Formula  System  Theory  Remark  Ground-state Bader charge of Ru [e]  Bader charge of Ru with the core hole (hole charge included) [e]
O(2×2)/Ru(0001) surface with hcp-site O at 1/4 ML coverage  surface Ru atom (bonded to O and 9 Ru, and to I of the adsorbate; 1.1 Å below the adsorbate-free surface's top heavy atom; one of 3 alike) beside reacted HI (split into I (on Ru) and H (on Ru)), θ = 0.99 nm⁻²  r2SCAN on r2SCAN+rVV10 geometries  other products may be lower  0.25  -0.06